Calculated properties

Crystal & Method & Remark & Activation barrier from the separately adsorbed reactants [eV] \\
\hline
Al(CH$_{3}$)$_{3}$* + NiCl$_{2}$* → Al(CH$_{3}$)$_{3}$Cl* + NiCl* on Ni$_{2}$Al$_{3}$(10$\bar{1}$1) (Al termination) & optB88-vdW//rev-vdW-DF2 & the same calculation in rev-vdW-DF2 missed its lab check; further bonds break past the saddle & 0.63 \\